DFT results

crystal & symmetry & system & functional & remark & result \\
\hline
tetragonal LaNiAgSi$_2$ & P4/nmm & - & r2SCAN meta-GGA & - & density of states within about 0.2 eV of the Fermi level 0.331 states/eV per atom \\
hexagonal Mn$_3$Ni (10$\bar{1}$0) & P6$_3$/mmc & 4.3 Å film & DFT-LDA & - & density of states within about 0.2 eV of the Fermi level 1.223 states/eV per atom \\
WTiO4 & I41md & (110) surface, 4.7 Å film & DFT (PBEsol) & - & density of states within about 0.2 eV of the Fermi level 0.454 states/eV per atom \\
MgPd2As & Pnma & (001) surface, 5.6 Å film & HSEsol & - & density of states within about 0.2 eV of the Fermi level 0.405 states/eV per atom \\
layered LiMoO$_2$ & R$\bar{3}$m & - & DFT (PBEsol) & - & density of states within about 0.2 eV of the Fermi level 0.240 states/eV per atom; mean Fermi velocity 6.606 10⁵ m/s \\
Pd6AuZn2 & - & (010) film, about 11 Å thick ({001} on the underlying tetragonal axes), with Ni for the outermost Pd & HSE06 hybrid DFT & - & density of states within about 0.2 eV of the Fermi level 0.287 states/eV per atom; spin polarisation near the Fermi level -8.27 %; largest spin moment on one atom 0.990 μB \\
monoclinic Nb$_2$WS$_4$Se$_2$ & Cm & ultrathin sheet, 1 layer & BEEF-vdW & - & density of states within about 0.2 eV of the Fermi level 0.701 states/eV per atom \\
LaIrZn & - & (11$\bar{2}$0)-oriented film, about 11 Å thick & r2SCAN meta-GGA & - & density of states within about 0.2 eV of the Fermi level 0.469 states/eV per atom \\
Pd$_7$In & - & (100)-oriented film, about 8 Å thick & HISS & - & density of states within about 0.2 eV of the Fermi level 0.584 states/eV per atom \\
tetragonal MgNb$_2$Ir$_3$ (101) & P4/mmm & 11.3 Å film & r2SCAN+SOC & - & density of states within about 0.2 eV of the Fermi level 0.599 states/eV per atom \\
orthorhombic ScZr$_4$In (010) & Cmmm & 21.2 Å film & HISS & - & density of states within about 0.2 eV of the Fermi level 1.031 states/eV per atom \\
tetragonal Ag$_4$Zn$_5$Al (110) & P4/mmm & 7.9 Å film & LDA (VWN) & - & density of states within about 0.2 eV of the Fermi level 0.333 states/eV per atom \\
tetragonal TaNi$_2$Al$_3$ (110) & P4/mmm & 4.0 Å film & WC & doubtful & density of states within about 0.2 eV of the Fermi level 0.541 states/eV per atom \\
tetragonal Pt$_4$PdCu$_4$ & I4/mmm & - & TM & - & density of states within about 0.2 eV of the Fermi level 0.688 states/eV per atom \\
rhombohedral Au$_2$Sn$_3$ (10$\bar{1}$0) & R$\bar{3}$c & 8.4 Å film & HSE06 hybrid DFT & doubtful & density of states within about 0.2 eV of the Fermi level 0.313 states/eV per atom \\
hexagonal Au$_3$Cu$_2$Zn$_3$ (10$\bar{1}$0) & P$\bar{6}$2m & 6.0 Å film & DFT-LDA & doubtful & density of states within about 0.2 eV of the Fermi level 0.378 states/eV per atom \\